Calculations on the reaction SiC* → C* + Si* on Mo(321) with r2SCAN+rVV10//rev-vdW-DF2 (remark: the same calculation in rev-vdW-DF2 missed its lab check) yield a forward activation barrier from the adsorbed reactant of 0.76 eV. Calculations on the substitution step from [SbF3(OH)3]⁻ to [SbF4(OH)2]⁻ in water (HF consumed, H2O released) with DLPNO-CCSD(T)/CBS//B3LYP-D4 plus ωB97M-V/SMD solvation with no outer waters (remark: not checked against measurements, and ωB97M-V/SMD's mean absolute error on binding constants is 8.1 log units) yield a log Keq at 25 °C of 5.6.